Calculated properties

At the AMSET without the carriers' screening of phonons (r2SCAN's bands fitted to HSE06's, with spin-orbit coupling) level, Cu2MgSiSe4 (space group Pmn21) shows a relative contribution of polar optical phonons to hole scattering in the pure crystal at 900 K of 96 %, a p-type power factor anisotropy at 900 K (AMSET, best-axis peak over worst-axis value at the same doping) of 3.4, an AMSET best-axis power factor S²σ at optimal hole doping at 900 K of 19.5 μW/(cm K²), an AMSET electrical conductivity at 900 K for a hole concentration of 10¹⁹ cm⁻³ of 10 S/cm and a hole mobility at p = 10¹⁹ cm⁻³ and 900 K (AMSET) of 6 cm²/Vs. According to r2SCAN, PbHfS3 (space group Pnma) has a total magnetic moment per atom of 0.0 Bohr magnetons per atom. According to r2SCAN+U, Cu2Mg3O2(AsO4)2 (space group P-1) has a total magnetic moment per atom of 0.0 Bohr magnetons per atom. According to r2SCAN, K2LiGaF6 (space group Fm-3m) (temperature: 300) has a largest principal value of the r2SCAN BTE lattice thermal conductivity tensor at room temperature of 2.35 W/m·K, a direction-averaged phonon thermal conductivity of the isotopically pure crystal at room temperature from the Boltzmann transport equation with r2SCAN of 2.36 W/m·K, a four-phonon scattering fraction for heat-carrying modes at room temperature from the Boltzmann transport equation with r2SCAN of 18.7 %, a Λ50 at room temperature (phonon BTE, r2SCAN) of 8.3 nm, a BTE-calculated LTC along the a axis at room temperature using r2SCAN of 2.35 W/m·K and a BTE-calculated b-direction phonon thermal conductivity κph at room temperature in r2SCAN of 2.35 W/m·K. According to r2SCAN0, the barium indium tantalum oxide Ba2InTaO6 (space group Fm-3m, cubic) has an E_form of -3.0 eV/atom. According to Meep, on r2SCAN, GdMgSn intermetallic (space group I4/mmm, tetragonal) has an extinction ratio of the wire grid at 365 nm of 30.6 dB and a WGP transmittance at 365 nm of 65 %. According to r2SCAN+DMFT at 600 K with a fixed double counting, Gd4Co3Ga16 intermetallic (space group P4/mmm, tetragonal) has a change in resistivity ρ on lowering the assumed scattering rate from Γ to Γ/10 of 88 %. At the r2SCAN level, AgMg2InSe4 (space group Pmn21) shows a volume per atom of 27 Å3/atom. According to HSE06, the bismuth manganese scandium oxide Bi2MnScO6 (space group P2_1/c, monoclinic) has a theoretical VBM–CBM gap of 2.4 eV. At the PBE0 level, CaAs2O6 (space group P-31m, trigonal) shows a theoretical VBM–CBM gap of 6.6 eV. At the r2SCAN+rVV10 level, the indium telluride In3Te2 (space group R-3m, rhombohedral) shows an electronic density of states at the Fermi level N(EF) of 0.329 per eV per atom. According to r2SCAN+DMFT at 600 K with no U on the anions, CrO(PO4) (space group P4/n, tetragonal) has an optical absorption edge of the insulator at α = 5 μm⁻¹ from dynamical mean-field theory of 2.7 eV, a solar absorptance αs of the 200 nm insulating film (DMFT) of 38 %, a DMFT absorption coefficient at 633 nm of 3.1 per μm and a R(633 nm) from DMFT of 15 %. According to vdW-DF-cx, the hafnium antimonide HfSb2 (space group P4/nmm, tetragonal) has a mass per unit volume of 9.86 g/cm³, an energy relative to the most stable decomposition products of 70 meV per atom and an electronic density of states at the Fermi level N(EF) of 0.40 per eV per atom. At the HSE06 level, BaZn2Si2O7 (space group Cmcm) shows a theoretical VBM–CBM gap of 5.3 eV. At the r2SCAN with the gap of HSE06, with independent particles level, K2GeAs2 (space group Ibam, orthorhombic) shows an imaginary refractive index k of the film at 532 nm of 0.39 and a film refractive index at 532 nm of 3.04. According to DD-r2SCANH with spin-orbit coupling, NbSbO5 (space group Cc, monoclinic) has a difference between the lowest direct and fundamental band gaps (E_dir − Eg) in DD-r2SCANH of 0.29 eV. According to r2SCAN+U, the zinc iron fluoride ZnFeF4 (space group Cmmm, orthorhombic) has a maximum atomic magnetic moment μ_max of 3.47 μB, a magnetic polarization J of 0.00 T and an energy change from FM to the most stable non-FM ordering of -1 meV per magnetic atom. At the r2SCAN level, Sc3AsSe2 (space group P-3m1, trigonal) shows a bulk modulus B of 87 GPa. According to r2SCAN, the (100) surface plane of PrAu2In4 intermetallic (space group Pnma, orthorhombic) has a specific surface energy of 0.8 J/m2. According to an optimally tuned hybrid (PBE-based), GaAl3N4 (space group Cm) has a tuned fraction of short-range exact exchange of 30.1 % and a spread of the Wannier function used for tuning of 1.33 Å². According to r2SCAN, CuZnGa4 intermetallic (space group Pmma, orthorhombic) has an E_form of 0.0 eV/atom. According to r2SCAN, Ni3RhSi4 (space group Pm) has an elastic shear modulus of 85 GPa and a Young's modulus E of 221 GPa. At the r2SCAN level, Zr2Fe3Al intermetallic (space group P6_3/mmc, hexagonal) shows a maximum atomic magnetic moment μ_max of 2.33 μB, a magnetic polarization J of 0.00 T, a modulus of the electron spin polarization P(EF) of 0.00 % and an energy change from FM to the most stable non-FM ordering of -14 meV per magnetic atom. At the r2SCAN level, the yttrium indium sulfide Y8InS4 (space group I4/m, tetragonal) shows a volume per atom of 25 Å3/atom. According to strained cells' stresses (r2SCAN), the cadmium beryllium selenide CdBe2Se3 (space group Cc, monoclinic) has a P-wave modulus (AMSET input) of 115 GPa. According to r2SCAN+rVV10, Rb2Li2GeO4(011) surface (space group P-1, triclinic) has a specific surface energy of 0.6 J/m2. At the HSE06 level, C6O3N6 (space group P2_12_12_1, orthorhombic) shows a theoretical minimum direct band gap of 5.23 eV. At the HSE06 level, the magnesium zinc selenide Mg3ZnSe4 (space group P-43m, cubic) shows a theoretical minimum direct band gap of 3.25 eV and a theoretical E_gap with SO coupling of 3.11 eV. At the r2SCAN level, Na5AsS4Br2 (space group Amm2, orthorhombic) shows a theoretical EP at the smallest direct gap of 0.00 eV. According to r2SCAN, harmonic, Mg2SeS (space group Pna2_1, orthorhombic) has a softest optical mode frequency at the Γ point (r2SCAN, negative for an unstable mode) of 67 cm^-1, a highest q = 0 phonon frequency from the analytic part of the r2SCAN dynamical matrix of 347 cm^-1, a lowest r2SCAN phonon frequency at zone-boundary points q = G/2 (negative if imaginary) of 50 cm^-1, a r2SCAN imaginary soft-mode frequency (most negative value, 0 if none) of 0 cm^-1, a highest frequency in the r²SCAN phonon dispersion of 401 cm^-1 and an avg. phonon freq. (DFT, r2SCAN) of 219 cm^-1. At the LDA level, Nb3Te4 (space group P63/m) shows an E_form of -0.5 eV/atom. At the HSE06 with spin-orbit coupling where it matters, at 300 K level, In4AsP3 (space group Amm2, orthorhombic) shows a hole density-of-states effective mass (HSE06) of 0.54 m0.